First-principles data

compound	symmetry	case	functional	remark	total magnetic moment per atom [μB/atom]
Co8NiAg	No. 156	+1% biaxial strain in the (11-20) plane	DFT-r2SCAN	-	1.49
Y4Co3Pt	No. 123	-	OFR2	-	0.22
MnIn2SnO6	No. 146	+3% biaxial strain in the (10-10) plane	DFT-r2SCAN	-	0.50
Pb2TiRuO6	No. 123	-	DFT-r2SCAN	-	0.20
Ba2Cu2NiO2Se2	I4/mmm	-	AM05	-	0.03
Fe2Mn	No. 164	-	HISS	-	3.05
CuGeF4	No. 15	at 9 GPa	DFT-PBEsol	-	0.15
CoNi2Ga	No. 123	-	DFT-PBEsol	-	0.46
CoPt6In	No. 123	+0.5% biaxial strain in the (001) plane	DFT-r2SCAN	not the ground state	0.42
CdCoO2	No. 123	-	rSCAN	-	0.75
Na2US3	No. 12	-	PBEsol+U	-	0.33
Co5Ni	No. 65	-0.8% uniaxial strain along [100]	HSEsol	-	1.72
Y3CoZn2	No. 123	at 2 GPa	DFT-r2SCAN	-	0.09
HfFe2Al	No. 225	-	DFT (LDA)	doubtful: the smearing may have much effect on the result	0.17
Cu4O3	I41/amd	+1.5% uniaxial strain along [100], other dimensions held	DFT-r2SCAN	-	0.28
Rb2MoWCl12	No. 166	-	DFT-r2SCAN	-	0.12